Calculated properties

GGA-PBEsol predicts that TlIn3Ga4C6 (space group Pm) (remark: doubtful: the cell and its end members may not have kept one structure) has an energy of mixing ΔE_mix (reference states: In3Ga5C6 and Tl5In3C6, both in space group Pm) of 20.90 meV/atom.